DFT results

r²SCAN+rVV10 gives an unsupported 16-cation-layer HfO2 (112) slab cleaved from the tetragonal P42/nmc phase (indexed on a 3.6 × 3.6 × 5.2 Å cell, bare, held to its symmetry) (remark: not checked against measurements; keeps its phase only while its symmetry is held; the k-mesh can miss a band edge) an ionisation energy (mean of both faces) of 5.61 eV, an electron affinity (mean of both faces) of 1.46 eV and a theoretical band gap (counting any surface states) of 4.15 eV. HSE06 on r²SCAN+rVV10 geometries gives a free-standing (101) film of 3 cation layers cut from tetragonal (P42/nmc) Hf0.5Zr0.5O2 (indexed on a 3.6 × 3.6 × 5.2 Å cell, Hf and Zr in alternate planes, bare) (remark: this method missed its lab check; it may have no barrier to the lower form; only metastable; the k-mesh can miss a band edge) an ionisation energy (from the bulk band edge, face with the higher vacuum level) of 8.33 eV and an ionisation energy (from the bulk band edge, face with the lower vacuum level) of 8.30 eV. one-shot HSE06 on r²SCAN+rVV10 orbitals and geometries gives a Pca2_1 ZrO2 (111) slab in vacuum (2 cation layers) (polar axis c, 1×2 cell, with 1 × (O²⁻ added on the positive face and O²⁻ taken off on the negative face) per 92 Å² cell, faces named by its polarization as cut) (remark: not checked against measurements; the film left that phase as it relaxed, and what it became depends on the search; the k-mesh can miss a band edge) an ionisation energy (polarization's positive face) of 7.87 eV, an ionisation energy (polarization's negative face) of 7.84 eV, an electron affinity (polarization's positive face) of 2.38 eV, an electron affinity (polarization's negative face) of 2.34 eV and a theoretical band gap (counting any surface states) of 5.49 eV.